reaction MoH2Cp2* → MoH2(Cp)* + (Cp)* on Mo(110) precovered with 4.6 NH per nm², cell cross-section 1.75 nm^2; rev-vdW-DF2 (remark: this method missed its lab check on clean surfaces' barriers; the clean surface was searched harder than the layer; the clean surface's value is doubtful); energy of the transition state less that on the clean surface, both relative to the gas 0.72 eV
Ru(PF3)5(ads) → Ru(PF3)4(ads) + PF3(ads) on O-covered Ru(0001), initial O coverage 7.5 atoms nm⁻², cell cross-section 1.59 nm^2; RPBE//rev-vdW-DF2 (remark: the clean surface's cell may differ in width; the clean surface's value is doubtful); energy of the transition state less that on the clean surface, both relative to the gas 0.40 eV